Computed values

NbGe32Si31 in No. 215 was studied in r2SCANh, where its theoretical E_g equals 0.77 eV.
Within DFT (r2SCAN+U), TlCrO3 in No. 62 (start: r²SCAN+U) is found to have a band gap of the r2SCAN+U starting point for G0W0 of 0.44 eV.